Calculated properties

Task: estimate the r²SCAN result for Mn2Cr6Co (Immm) (remark: doubtful).
Answer: magnetic moment 0.04 μB per atom